DFT results

At the DFT (PBEsol) level, cubic ordered InP0.875As0.125 in F-43m, cubic (remark: without LO-TO splitting) shows a top zone-centre optical mode of 322 1/cm.

According to CHGNet 0.3.0 (machine-learned potential), cubic Pt3Al in Pm-3m, cubic (under biaxial strain of +1.6% in the (110) plane) (remark: without LO-TO splitting) has a top zone-centre optical mode of 242 1/cm.

According to CHGNet 0.3.0 (machine-learned potential), L21 MnCo2Al (remark: without LO-TO splitting) has a top zone-centre optical mode of 313 1/cm.

According to r2SCAN meta-GGA, BaSb2Al2O7 in R32 (-2.4% uniaxial strain along [11-20]) (remark: without LO-TO splitting) has a top zone-centre optical mode of 992 1/cm.

According to HSE06 hybrid DFT, monoclinic ordered AgAlSe0.5S1.5 in C2, monoclinic (remark: without LO-TO splitting) has a top zone-centre optical mode of 437 1/cm.

At the DFT-LDA level, rhombohedral Sb3Se2 in R-3m, rhombohedral (under biaxial strain of -1.2% in the (0001) plane) (remark: without LO-TO splitting) shows a top zone-centre optical mode of 179 1/cm.

At the PET-OMat-S (machine-learned potential) level, Ti2Zn2Sn in Cmmm (remark: without LO-TO splitting) shows a top zone-centre optical mode of 267 1/cm.

At the PBEsol+D3(BJ) level, orthorhombic Na2AgCl3 in Immm, orthorhombic (under biaxial strain of -2% in the (001) plane) (remark: without LO-TO splitting) shows a top zone-centre optical mode of 271 1/cm.

At the PET-MAD-S 1.6 (machine-learned potential) level, tetragonal Rb2CdF4 in I4/mmm, tetragonal (remark: without LO-TO splitting) shows a top zone-centre optical mode of 437 1/cm.

According to rVV10, TiNbSe4 in P2/m (remark: without LO-TO splitting) has a top zone-centre optical mode of 288 1/cm.

At the r2SCAN meta-GGA level, monoclinic strontium monoaluminate in P21, monoclinic (remark: without LO-TO splitting) shows a top zone-centre optical mode of 899 1/cm.

According to r2SCAN meta-GGA, tetragonal CoPt5Fe2 in I4/mmm, tetragonal (remark: without LO-TO splitting) has a top zone-centre optical mode of 236 1/cm.

At the DFT (PBEsol) level, Rb2NaTeH in P4/mmm (remark: without LO-TO splitting) shows a top zone-centre optical mode of 734 1/cm.

At the HSE06 hybrid DFT level, tetragonal Sc3AgGa2 in P4/mmm, tetragonal (remark: without LO-TO splitting) shows a top zone-centre optical mode of 224 1/cm.

At the r2SCAN meta-GGA level, BeMgSi2As4 in I-42m (on the lattice of BeMgGe2As4) (remark: without LO-TO splitting) shows a top zone-centre optical mode of 474 1/cm.

According to DFT (PBEsol), tetragonal La4Ag3Zn in P4/mmm, tetragonal (under 8 GPa pressure) (remark: without LO-TO splitting) has a top zone-centre optical mode of 146 1/cm.